Computed values

* tetragonal zirconium germanate(110) surface [I4_1/amd], terminated by 2 O over ZrGe, from the bulk band edges: HSE06 conduction band minimum below the vacuum level 2.90 eV
* BaV2(P2O7)2 [P-1], (001) surface, ending in O over PO, from the bulk band edges: r2SCAN+U conduction band minimum below the vacuum level 6.28 eV
* hexagonal W3MoSe8(0001) surface [P-6m2], terminated by Se over W, Se, Se, W, Se, Se and Mo, from the bulk band edges: HSE06 conduction band minimum below the vacuum level 3.78 eV
* orthorhombic Ba2Ge(010) surface [Pnma], terminated by Ba2Ge over Ba2Ge, from the bulk band edges: HSE06 conduction band minimum below the vacuum level 2.00 eV
* triclinic AgPdF6(111) surface [P-1], terminated by 0.5 F (out of AgPdF2) over half a plane of F, half a plane of AgPdF2, half a plane of F, 2 F, AgPdF1.5 (out of AgPdF2) and 2 F, from the bulk band edges: HSE06 conduction band minimum below the vacuum level 8.14 eV
* monoclinic InTa3O9(10-2) surface [P2_1/m], terminated by 2 O over 2 O and O, from the bulk band edges: HSE06 conduction band minimum below the vacuum level 4.11 eV
* aluminum phosphate-31(10-10) surface, terminated by O (out of 4 O) over AlPO, O, 3 O (out of 4 O) and AlPO3, from the bulk band edges: r²SCAN conduction band minimum below the vacuum level 3.96 eV
* orthorhombic palladium dioxide(010) surface [Pnnm], terminated by half a plane of O over Pd, 2 O and Pd, from the bulk band edges: HSE06 conduction band minimum below the vacuum level 7.60 eV